Simulation summary

1. In₄P₂AsSb (No. 115), (001)-plane biaxial strain: +0.75%: GFN1-xTB (tight binding) E_strain 0.548 meV per atom, ⟨σ∥⟩ (tension positive) 0.404 GPa